Calculated properties

## Rb2MnF5 (space group #123)
r2SCAN+rVV10 results
calculated largest energy gap near the Fermi level: 1.645 eV
calculated occupied-unoccupied gap: 1.645 eV

## K2TiNbO6 (space group #99), substitutional Bi impurity at the Ti site (BiTi), site fraction 1/4
r2SCAN-L results
remark: doubtful: it includes the strain energy of another functional's geometry
substitutional energy: 6.1 eV

## Pd6Ge2S (space group P-62m), (10-10) surface, 6.0 Å film
DFT-HSE06 results
density of states N(E) averaged over approximately E_F ± 0.2 eV: 0.317 states/eV per atom

## FeCoPt2 (space group I4/mmm), (100) surface, 3.8 Å film
EAM (force field) results
E_surf: 2.7 J m⁻²

## TaRuNi4 (space group #216), neutral Ru antisite on the Ta site (RuTa), 24-atom simulation cell
GAM results
density of states N(E) averaged over approximately E_F ± 0.4 eV: 1.260 states/eV per atom
spin polarisation of the electronic states near the Fermi level: -35.55 %
total spin magnetic moment of the cell: 9.877 μB
largest local spin magnetic moment μ_spin: 0.743 μB

## V3CrPt12 (space group #229)
DFT-PBEsol results
S-wave velocity of the polycrystalline material: 2.622 km s⁻¹
Θ_D (elastic): 357.9 K

## 1T-TiS2, sheet, layer number N = 1
rev-vdW-DF2 results
formation energy: -1.4 eV atom⁻¹

## TaPt2S3Se3 (space group #156), neutral S antisite on the Se site (SSe) (site 2 of 3), 36-atom simulation cell, with respect to the elemental phases
rVV10 results
energy of formation: -0.5 eV